Calculated properties

Formula & Theory & Remark & ΔE$_{diss}$(0 K) [eV] \\
\hline
the gas-phase dissociation RuH(PF3)⁻ → RuH⁻ + PF3 & ωB97M-V//ωB97X-D3(BJ) & not checked against measurements; spin-contaminated & 2.59 \\